| formula | space group | functional | energy of mixing from AgInW2O8 and AgAlW2O8 in the P2/c structure [meV/atom] |
|---|---|---|---|
| Ag2AlInW4O16 | P2 | r2SCAN | 13.53 |